HSE predicts that Ba$_2$IrBiN (space group P4/mmm) has a density of states within about 0.4 eV of the Fermi energy of 0.238 states/eV per atom. r²SCAN predicts that a neutral Sr vacancy (VSr) in SrAg$_6$Sn$_2$ (space group P4/mmm) (36-atom supercell) has a density of states within about 0.4 eV of the Fermi energy of 0.315 states/eV per atom.